Computed values

1. Ag2PtPd2 (space group R-3m, no. 166): r²SCAN mean Bader effective charge QB of Pd -0.01 e, mean Bader effective charge QB of Pt -0.10 e, mean Bader effective charge QB of Ag 0.06 e
2. nickel digermanide (space group Cmce, no. 64): r²SCAN second-order elastic constant C11 211 GPa, second-order elastic constant C12 70.3 GPa, second-order elastic constant C13 70.1 GPa, second-order elastic constant C22 231 GPa, second-order elastic constant C23 82.5 GPa, second-order elastic constant C33 234 GPa
3. AcZn3Rb2F12 (space group R-3m, no. 166): r²SCAN total DOS at the Fermi energy calculated with SOC 0.45 per eV per atom
4. SrPdPt2Ge2 (space group P-3m1): r²SCAN abs. cross section per particle volume (small sphere in water, 400–700 nm) 26 μm²/μm³, abs. cross section per particle volume (small sphere in water, 700–1350 nm) 3.1 μm²/μm³
5. Hf7Sb2As2 (space group Imm2, no. 44): r²SCAN heat of formation -0.69 eV per atom
6. Mg7Si2O8(OH)6 (space group P63): r²SCAN energy above the convex hull 0.0 meV per atom, cohesive energy 5.05 eV per atom, mass density 2.98 g cm⁻³ [expt.: density 2.96 g/cm³ (phase A)]
7. KNa4Ag3F12 (space group Im-3): r²SCAN logarithmic volume derivative of the magnetic moment 0.04, bulk modulus −V(∂P/∂V) 44.3 GPa
8. BaAg2O3 (space group Pmmn): r²SCAN ħω_p 3.72 eV, vF,rms 6.03 ×10⁵ m/s, product of resistivity and mean free path 22.4 ×10⁻¹⁶ Ω m², lowest plasma frequency ωp 0.29 eV, ħω_p (max) 6.40 eV, ρ × λ (best axis) 7.60 ×10⁻¹⁶ Ω m²